Simulation summary

Compound, System, Theory, Remark, Result
strontium stannate (001)/antimony(0001) interface, -, r2SCAN+rVV10 with HSE06 band edges, -, n-type Schottky barrier height 0.30 eV
NbCr2 in contact with gallium nitride (10-10), -, r2SCAN with HSE06 band edges, this method failed its lab check, n-type Schottky barrier height 0.67 eV; p-type Schottky barrier height 2.48 eV
Zn0.1875Cd0.8125S/Ge on Ge(110), -, HSE06 + spin-orbit coupling, -, Ev(first layer) - Ev(second layer) -1.893 eV; theoretical energy gap of the first layer 2.228 eV; theoretical energy gap of the second layer 0.716 eV
tungsten(100)/ML hafnium diselenide, -, r2SCAN+rVV10, -, Wad (unrelaxed) 1.905 J/m2; interfacial separation d_int 2.378 Å; contact work function 4.219 eV; E_vac(with sheet) − E_vac(without sheet) 0.586 eV
tetragonal AlInAs2(100) [zincblende (110)] on rhombohedral barium orthovanadate (0001), -, r2SCAN+rVV10 with HSE06 band edges, -, Ev(film) - Ev(substrate) 0.76 eV; Ec(film) - Ec(substrate) -3.18 eV
Fm-3m YP(100) on Pnma YScO3(001), -, r2SCAN+rVV10 with HSE06 band edges, this method failed a lab check: a barrier's change between two metals on one substrate, n-type Schottky barrier height 3.48 eV; p-type Schottky barrier height 2.82 eV
YSn3 in contact with cadmium telluride (110), -, r2SCAN, -, specific interface energy γi -0.46 J/m2
cubic strontium sulfide (100) on rhombohedral thallium(I) oxide (0001), -, r2SCAN+rVV10 with HSE06 band edges, -, Ev(film) - Ev(substrate) -0.21 eV; Ec(film) - Ec(substrate) 2.24 eV
cubic gadolinium oxide (110) on tetragonal BST50(100) [perovskite (110)], -, r2SCAN+rVV10 with HSE06 band edges, 4f levels left out, Ev(film) - Ev(substrate) 0.02 eV; Ec(film) - Ec(substrate) 2.11 eV
cubic potassium iodide (100)/cubic boron arsenide (110) stack, -, r2SCAN+rVV10, -, work of separation per unit area 0.27 J/m2; closest atomic contact across the interface 3.39 Å; dipole-induced potential shift at the interface -0.41 eV
vertical bismuth selenide/tin diselenide heterostructure of monolayers, -, r2SCAN+rVV10, -, interfacial binding energy (Eb) 13.23 meV Å⁻²; interface spacing 3.457 Å
PtCoO2 in contact with gallium nitride (0001), -, r2SCAN with HSE06 band edges, this method failed its lab check, n-type Schottky barrier height -0.46 eV; p-type Schottky barrier height 3.62 eV
orthorhombic AuSn4(001)/rhombohedral aluminum carbide (0001) stack, -, r2SCAN+rVV10, -, closest atomic contact across the interface 2.47 Å; dipole-induced potential shift at the interface 1.26 eV
Sc3In in contact with 4H-SiC(0001), -, r2SCAN with HSE06 band edges, this method failed its lab check, n-type Schottky barrier height 0.62 eV; p-type Schottky barrier height 2.51 eV
orthorhombic Ca3GeO(110)/hexagonal InGaO3(0001) stack, -, r2SCAN+rVV10, -, work of separation per unit area 3.21 J/m2; closest atomic contact across the interface 2.22 Å; dipole-induced potential shift at the interface -1.27 eV
"cubic indium antimonide (110) on tetragonal HgCdTe2(100) [zincblende (110)], fit 4", -, r2SCAN+rVV10 with dielectric-dependent hybrid r2SCAN band edges, this method missed its lab check, Ev(film) - Ev(substrate) 0.53 eV; Ec(film) - Ec(substrate) 0.10 eV
tetragonal strontium tungstate (101) on tetragonal hafnium germanate (001), -, r2SCAN+rVV10 with HSE06 band edges, -, Ev(film) - Ev(substrate) 1.01 eV; Ec(film) - Ec(substrate) 0.72 eV
ZrNi3 in contact with InGaP2(001), -, r2SCAN, -, specific interface energy γi 0.22 J/m2
R-3m LaCuO2(01-12) on P-3m1 La2O2S(01-11), -, r2SCAN+rVV10, -, work of separation per unit area 0.99 J/m2; closest atomic contact across the interface 2.43 Å; dipole-induced potential shift at the interface -0.37 eV
Ga0.5In0.5As/Al0.0625Ga0.9375As0.5625Sb0.4375 grown on InP(001), -, HSE06 + spin-orbit coupling, -, Ec(second layer) - Ec(first layer) 0.440 eV; Ev(first layer) - Ev(second layer) -0.328 eV; theoretical energy gap of the first layer 0.652 eV; theoretical energy gap of the second layer 0.764 eV
MgGa2 in contact with silicon(110), -, r2SCAN with HSE06 band edges, this method failed its lab check, n-type Schottky barrier height 0.69 eV; p-type Schottky barrier height 0.42 eV
film of Zn0.9Zr0.1O1.1 on gallium nitride, -, r2SCAN with hybrid band edges, a learned potential made the glass, valence-band offset ΔEv (barrier for holes) 0.628 eV
tetragonal MnIr(101)/cubic zirconium dodecaboride (111) stack, -, r2SCAN+rVV10, -, work of separation per unit area 5.56 J/m2; closest atomic contact across the interface 2.16 Å; contact potential difference Φ(film) − Φ(substrate) -0.97 eV
As in place of Si at the interface of TiN(111) on Si(111), 1.95×10¹⁴ per cm², r2SCAN, the reference site may not be converged; a lone dopant may differ; an idealized interface; this method failed its lab check, E(impurity at interface) − E(impurity in bulk Si) -0.98 eV
cubic SiGe(110) on silica(100) [P41212], -, r2SCAN+rVV10 with HSE06 band edges, -, Ev(film) - Ev(substrate) 3.84 eV; Ec(film) - Ec(substrate) -2.71 eV
crystalline Mo3Zr on amorphous Al2O3 with 7 O/nm² between them, -, r2SCAN, a learned potential made the glass, vacuum work function of the separated metal slab 4.537 eV; W_sep (unrelaxed) 2.222 J/m2
tungsten disilicide in contact with Cd2SeTe(110), -, r2SCAN, -, specific interface energy γi 1.93 J/m2
1T-TaS2/ML bismuth oxybromide, -, r2SCAN+rVV10 with HSE06 band edges, "this method failed a lab check: a barrier's change between two contacts, against spectra", p-type Schottky barrier height 2.722 eV
crystalline Ir3Pt–zirconia interface, -, r2SCAN, a learned potential made the glass; this method failed its lab check, effective metal work function 5.104 eV
tetragonal copper indium sulfide (110) on tetragonal AlInP2(100) [zincblende (110)], -, r2SCAN+rVV10 with dielectric-dependent hybrid r2SCAN band edges, not checked against measurements, Ev(film) - Ev(substrate) 0.18 eV; Ec(film) - Ec(substrate) -1.03 eV
P63/mcm Zr5Al3C(10-10) on Pnma CaSnO3(001), -, r2SCAN+rVV10, -, closest atomic contact across the interface 1.81 Å; dipole-induced potential shift at the interface 1.17 eV
"Be substituting for Ga at the Al(001)/GaAs(001) interface, As-terminated", areal density 1.56 × 10¹⁴ cm⁻², r2SCAN, an idealized interface; this method failed its lab check on Si and Ge, "energy at the Ga site in bulk GaAs relative to the main interface site 0.40 eV; energy at the Ga site in the sixth atomic layer of GaAs relative to the main interface site 0.27 eV; energy on the Ga site in the fourth atomic layer of GaAs relative to the main interface site 0.14 eV; solute energy relative to the main interface site (substituted for Ga, second atomic layer on the GaAs side) 0.00 eV"